Computed values

formula & space group & case & method & result \\
\hline
tetragonal RbAg₂EuTe₄ & P4mm & - & r2SCAN+rVV10 & energy of formation -0.84 eV per atom \\
orthorhombic NbIrGe & Pnma & - & r²SCAN & shear modulus 103 GPa; Young's modulus 269 GPa \\
monoclinic CdCrO₃(SO₄) & P2₁ & - & r²SCAN & bulk modulus 20 GPa \\
MnGa2S4 & I-4 & - & r²SCAN & bulk modulus 45 GPa \\
monoclinic CrW₃N₆ & C2/m & - & r²SCAN & energy of formation -0.56 eV per atom \\
NaCuTi2O6 & Cmmm & - & r²SCAN & energy of formation -2.41 eV per atom \\
tetragonal ZrZnAl₂ & P4/mmm & - & r2SCAN, harmonic & lowest optical phonon at Γ (negative if imaginary) by r2SCAN 138 cm⁻¹; highest phonon at Γ without the LO shift by r2SCAN 335 cm⁻¹; lowest phonon among the waves that double the cell (negative if imaginary) by r2SCAN 104 cm⁻¹; most imaginary phonon (negative, or 0 if there is none) by r2SCAN 0 cm⁻¹; top of the phonon spectrum by r2SCAN 363 cm⁻¹; mean phonon frequency by r2SCAN 215 cm⁻¹ \\
monoclinic Mn₂F₅ & C2/m & - & r2SCAN+U & largest atomic moment 4.12 μB; magnetisation 0.00 T; lead of parallel spins over the best other order -3 meV per magnetic atom \\
tetragonal sodium hydrogen difluoride & I4̄2d & - & PBE & net moment 0.00 μB per atom \\
rhombohedral Si₂O₃ClF & R3m & - & HSE06 & calculated least direct gap 7.59 eV \\
tetragonal Eu₂Hf₂O₅S₂ & I4/mmm & - & r²SCAN & density 7.14 g/cm³; energy above competing phases 50 meV/atom; cohesive energy 6.53 eV/atom; states at Fermi level 0.42 per eV per atom \\
TlLuSe2 & R-3m & compare: mixture & PBE against the same mixture & energy in PBE above the mixture of its competing phases -60 meV per atom \\
monoclinic Ge₂RuI₆ & C2/m & - & r2SCAN+rVV10 & energy of formation -0.24 eV per atom \\
monoclinic La₄Cr₃O₆I₆ & Pm & - & r2SCAN+U & energy of formation -2.37 eV per atom \\
Mg2Au2Ga & P-3m1 & - & r²SCAN & energy of formation -0.48 eV per atom \\
YCu2Ga2 & I4/mmm & - & r²SCAN & energy of formation -0.48 eV per atom \\
GeO2 & R32 & - & r²SCAN & net moment 0.00 μB per atom \\
monoclinic BaPbO₂ & Cc & - & rev-vdW-DF2 & net moment 0.00 μB per atom \\
tetragonal EuInBS₄ & I4̄ & - & r2SCAN+rVV10 & calculated band gap 0.65 eV \\
Cs2TeCl4F2 & I4/mmm & - & r2SCAN+rVV10 & net moment 0.00 μB per atom \\
tetragonal CaCu₂O₂ & I4₁/amd & - & PBE & calculated least direct gap 1.56 eV \\
tetragonal LiBaTaO₄ & P4/nmm & - & r²SCAN & volume 13.4 Å³ per atom \\
tetragonal CsNa₂BP₂ & I4/mmm & - & r²SCAN & energy of formation -0.53 eV per atom \\
tetragonal KNi₂BeAs & I4/mmm & - & r2SCAN+rVV10 & net moment 0.12 μB per atom \\